With PBE0-D3(BJ)//ωB97X-D3(BJ), we obtain for the gas-phase dissociative ionization e⁻ + IrMeF → IrF⁺ + CH3 + 2 e⁻ (remark: not checked against measurements; a ground state's spin is unsure) a thermochemical threshold energy at 0 K of 12.20 eV. Calculations on MoO2Cl2 adsorbed on a full inhibitor layer of (dimethylamino)trimethylsilane (bound by SiMe3(NMe2) → SiC4H12N* + CH3*; 0.9 per nm²) on unpassivated a-Al2O3 slab without adsorbates (1.11 nm² cell) with transition-state theory on rev-vdW-DF2//r²SCAN+rVV10 (remark: not checked against measurements; one patch of a glass that a learned potential made; with estimated vibrations) yield a Arrhenius activation energy of molecular desorption (400 °C) of 1.46 eV, a log10 of the rate constant of molecular desorption in s⁻¹ (250 °C) of 4.9, a log10 of the rate constant of molecular desorption in s⁻¹ (400 °C) of 8.0 and a log10 of the rate constant of molecular desorption in s⁻¹ (550 °C) of 10.0. Calculations on the gas-phase reaction AlClF2 → AlClF + F with r²SCAN-D4//PBE0-D3(BJ) (remark: not checked against measurements) yield a reaction enthalpy at 298 K of 628.2 kJ/mol. With DD-PBE0 on r²SCAN geometries, we obtain for amorphous Si2N2O with one added Sb atom (charge +3, Fermi level at mid-gap, mean over cells' lowest sites) (remark: not checked against measurements; a learned potential made the glass; the guest binds to a flaw of the glass in some cells) a solution energy (against a free Sb atom) of 3.13 eV. Calculations on wurtzite-structure AlN with 25% of its cation sites occupied by Lu (stress-free, one quasi-random Al36Lu12N48 cell, single domain) with r2SCAN (remark: the same calculation in r2SCAN+rVV10 missed its lab check) yield a piezoelectric constant d33 of 11.9 pm/V, a piezoelectric constant d31 of -4.8 pm/V, a piezoelectric constant d15 of -3.1 pm/V and a piezoelectric constant d33,f of a clamped film (along c) of 7.43 pm/V. With ωB97M-V/SMD//B3LYP-D4 with no outer waters and a literature proton hydration energy, we obtain for the aqueous equilibrium [Sn(NH3)2(H2O)2]²⁺ ⇌ [Sn(NH3)2(OH)(H2O)]⁺ + H⁺ (remark: this method missed its lab check; the method's mean absolute error on like measurements is 4.1 log units) a pKa at 25 °C of 0.5 and a standard Gibbs energy of reaction at 25 °C of 3.1 kJ/mol. With transition-state theory on RPBE//r²SCAN+rVV10, we obtain for the reaction Si2H6(g) → SiH3* + SiH3* (dissociative adsorption; SiH3 goes to the Si adatom and SiH3 to the Si rest atom) at an adatom and the nearest rest atom (bare Si and bare Si) on clean Si(111)-2×2 adatom surface (1.54 nm² cell) (remark: r2SCAN+rVV10 missed its lab check on barriers) a log10 of the rate of crossing the barrier in s⁻¹ (from the gas at 1 Torr, per free site, 400 °C) of -3.6, a log10 of the rate of crossing the barrier in s⁻¹ (from the gas at 1 Torr, per free site, 600 °C) of -2.2, a log10 of the rate of crossing the barrier in s⁻¹ (from the gas at 1 Torr, per free site, 800 °C) of -1.3 and a log10 of the rate of crossing the barrier in s⁻¹ (from the gas at 1 Torr, per free site, 1000 °C) of -0.7. Calculations on a Zn atom (bonded to 4 O; 3.53 Å from the defect) at interstitial H (charge -1; as H on metal; nearest metals Zn at 1.7 Å, In at 1.9 Å, Zn at 2.5 Å, Zn at 3.2 Å and In at 3.3 Å) in amorphous In-Zn-O with In:Zn = 1:1 with r2SCAN (remark: such values missed their lab check; a learned potential made the glass; usually not the lowest form at this charge) yield a quadrupole coupling C_Q of ⁶⁷Zn of -22.4 MHz and a field-gradient asymmetry η of 0.47. With ωB97M-V//ωB97X-D3(BJ), we obtain for the gas-phase dissociative electron attachment e⁻ + CoH(chd) → Co(chd)⁻ + H (chd: 1,3-cyclohexadiene) (remark: not checked against measurements; a ground state's spin is unsure) a thermochemical threshold energy at 0 K of 2.76 eV. Calculations on the gas-phase reaction SeCl(NCO) → SeCl + NCO with a collision-limit estimate on ωB97M-V//PBE0-D3(BJ) (remark: not checked against measurements) yield a log10 of an upper bound on the high-pressure rate constant in s⁻¹ (200 °C) of -9.4, a log10 of an upper bound on the high-pressure rate constant in s⁻¹ (300 °C) of -4.8 and a log10 of an upper bound on the high-pressure rate constant in s⁻¹ (400 °C) of -1.6. With LAK on r²SCAN geometries, we obtain for an O atom (bonded to 2 In and 1 Zn; 3.94 Å from the defect) at an O vacancy (charge +2; the missing O was bonded to 2 In and 1 Zn; nearest metals In at 1.9 Å, In at 2.3 Å, Zn at 2.4 Å, Ga at 3.4 Å and Ga at 3.5 Å) in amorphous-phase InGaZnO4 (remark: such values missed their lab check; a learned potential made the glass; includes a lasting rearrangement of the glass) a quadrupole coupling C_Q of ¹⁷O of 3.43 MHz. With ωB97M-V/SMD//B3LYP-D4, we obtain for the Si(GeH3)2F-GeH3 cluster model of SiGe at the second transition state of Si–Ge cleavage by F⁻(aq) (3 further explicit waters, etchant at 1 mol/L, associative path; at this point: Si-Ge breaks) a Si-Ge Wiberg bond order (bond to the leaving group) of 0.25, an intrinsic atomic orbital charge on the central Si of 1.13 e and an intrinsic atomic orbital charge on the leaving Ge of -0.32 e. Calculations on gaseous Ta(NtBu)(OH)2 (name: (tert-butylimido)dihydroxotantalum) with PBE0-D3(BJ)//ωB97X-D3(BJ) (remark: not checked against measurements) yield a vertical ionization energy of 7.44 eV, an adiabatic ionization energy of 6.84 eV, a vertical electron affinity of 0.68 eV, an adiabatic electron affinity of 0.78 eV and an anion vertical detachment energy of 0.85 eV. Calculations on a palladium interstitial (Pd(i)) in bixbyite In2O3 with HSE06 (remark: a further charge may be stable; a lower state may be missing; this method missed its lab check) yield a highest stable charge of 4 e and a lowest stable charge of 0.00 e. Calculations on wurtzite GaN with Fe on 8.33% of the cation sites (stress-free, one quasi-random Ga44Fe4N48 cell) with r2SCAN (remark: the same calculation in r2SCAN+rVV10 missed its lab check) yield an optical permittivity perpendicular to c of 5.74 and an optical permittivity along c of 5.92. Calculations on a short-circuited Ta(110)/wurtzite GaN(0001)/Ta(110) capacitor (8 cation planes thick, bcc Ta strained to fit the film, single domain) with HSE06 band edges on the r²SCAN+rVV10 line-up (remark: this method missed its lab check; an interface reacted; carriers spilled into the film in r2SCAN+rVV10, so barriers and fields reflect a pinned band edge, not the interface; in GaN, electron barriers came out too high and hole barriers too low) yield an electron barrier (interface that the polarization points away from) of -0.06 eV, an electron barrier (interface that the polarization points toward) of 1.39 eV, a hole barrier (interface that the polarization points away from) of 3.28 eV and a hole barrier (interface that the polarization points toward) of 1.83 eV. With r²SCAN+rVV10, we obtain for an M-phase (P21/c) Hf0.5Zr0.5O2 (-111) film with 8 layers of metal ions and vacuum on both sides (Hf and Zr in alternate planes, with 4 × (O replaced by 2 F) on each face per 44 Å² cell) (remark: not checked against measurements) a mean bond length of F bound to 3 cations (inside the film) of 2.29 Å and a mean Bader charge of F bound to 3 cations (inside the film) of -0.79 e. Calculations on the reaction C2H3O2* + H2 → AcOH + H* at a full inhibitor layer of acetic acid (bound by AcOH + OH* → C2H3O2* + H2O; 3.4 per nm²) on amorphous SiO2 film surface with an areal OH density of 4.1/nm² (1.45 nm² cell) with rev-vdW-DF2//r²SCAN+rVV10 (remark: r2SCAN+rVV10 missed its lab check on layers' densities and losses; one patch of a glass that a learned potential made; the slab has a lower form) yield an activation barrier (from the adsorbed state) of 1.69 eV, a transition-state energy (relative to the separated reactants) of 1.58 eV, a reaction energy (from the separated reactants to the adsorbed products) of 0.60 eV, a reaction energy (from the separated reactants to the separated products) of 1.04 eV and a desorption energy of the gaseous product of 0.44 eV. With ωB97M-V/C-PCM//B3LYP-D4, we obtain for aqueous Si-H bond oxidation with AcOOH as the oxidant in the Si(SiH3)(SnH3)(OH)-H cluster used to model SiGeSn (3 further explicit waters, etchant at 1 mol/L, multistep oxidation) (remark: this method missed its lab check) a Gibbs energy barrier at 25 °C (largest rise from the reactants or any minimum reached first) of 120.5 kJ/mol and a log10 of the Eyring rate per bond in s⁻¹ (25 °C, 1 mol/L of etchant) of -8.3. With r²SCAN+rVV10//rev-vdW-DF2, we obtain for an adlayer of Me-amd on Si-terminated MnP-type RhSi(011) (axes b < a < c) (1.58 nm² cell, Me-amd: N,N'-dimethylacetamidinate) (remark: not checked against measurements; a forced packing, past saturation) a mean formation energy per adsorbate (5.1 per nm², against CH4(g), NH3(g) and H2(g)) of 4.54 eV. Calculations on Y on Al's site in zinc-blende AlP [F-43m] (neutral) with HSE06 (remark: from a small supercell, whose images affect the defect strongly) yield a distance from Y to P (the 4 nearest P) of 2.63 Å and a stretching force constant between Y and P (the 4 nearest P) of 7.7 eV/Å². Calculations on an SnS-type monolayer of GeSe (at +1% biaxial strain, relaxed from a polar start) with HSE06 on r²SCAN+rVV10 geometries (remark: not checked against measurements) yield a valence band maximum relative to the vacuum above (at 0.76 of the way from Γ to X) of -5.236 eV and a conduction band minimum relative to the vacuum above (at 0.76 of the way from Γ to Y) of -3.185 eV. Calculations on the gas-phase oxidative addition Rh(EtCp) + H2 → RhH2(EtCp) with ωB97M-V//ωB97X-D3(BJ) (remark: this method missed its lab check on activation energies; DFT didn't confirm the whole path) yield a transition-state enthalpy at 298 K (relative to the separated reactants, triplet path, step 2 of 2) of -21.9 kJ/mol. With RPBE//rev-vdW-DF2, we obtain for the reaction MoH* + H* → Mo* + H2* on Si-terminated hexagonal MoSi2(10-11) (remark: probably too high; only an estimate, as no saddle converged) an activation barrier from the separately adsorbed reactants of 0.61 eV.